Computed values

| compound | space group | system | experimental value | theory | result |
|---|---|---|---|---|---|
| PdLi2O3 | C2/m | - | - | DFT (r2SCAN) | energy of formation -1.5 eV per atom |
| Ti2CaSrO6 | Ama2 | treated as non-magnetic | - | r²SCAN+rVV10 | density 4.61 g/cm³; cohesive energy 6.61 eV/atom |
| NbPS | Immm | - | density = 5.29 g/cm³ (powder) | r²SCAN+rVV10 | density 5.32 g/cm³; energy above competing phases 31 meV/atom; cohesive energy 5.46 eV/atom; states at Fermi level 0.48 per eV per atom |
| Ru2TaTi | Fm-3m | - | - | DFT (r2SCAN) | density 11.87 g/cm³; energy above competing phases 29 meV/atom; cohesive energy 6.92 eV/atom; states at Fermi level 0.78 per eV per atom |
| PdLi2F6 | P-31m | - | - | hybrid DFT (HSE06) | computed band gap 4.0 eV |
| Hf2Se | P63/mmc | - | - | r²SCAN+D4 | net moment 0.0 μB per atom |
| AgTh2 | I4/mcm | - | - | DFT (r2SCAN) | resistivity at 300 K 57 μΩ cm |
| ZnCd2Rh5B2 | P4/mbm | - | - | a learned potential, quasi-harmonic to first order, on a structure that the potential relaxed and DFT didn't | thermal expansion along c at 300 K by a learned potential 8.8 10⁻⁶/K |